Calculated properties

Formula; Symmetry; System; Theory; Remark; Result
NbWSnP; No. 44; -; PET-OMat-S (machine-learned potential); without LO-TO splitting; ω_max(Γ) 363 1/cm
Ni2AuGa; No. 123; biaxially strained by -1.2% in the (001) plane; WC; -; cell volume per atom 13 A^3/atom
Li3TaSSe3; R3m; -; DFT-r2SCAN; -; enthalpy of formation -1.2 eV/atom
ScZr4; I4/m; -; rev-vdW-DF2; -; cell volume per atom 23 A^3/atom